crystal	symmetry	functional	result
BaAg2(CN)4	I4/mmm	r2SCAN	volume 20.2 Å³ per atom
Cs2PbTa2O7	Fmm2	HSE06	computed least direct gap 4.68 eV
EuSiF6	P-31c	r2SCAN	density 4.20 g/cm³; energy above competing phases 44 meV/atom; cohesive energy 5.22 eV/atom
Na6MgSe4	P6_3mc	r2SCAN+rVV10	net magnetic moment 0.00 μB per atom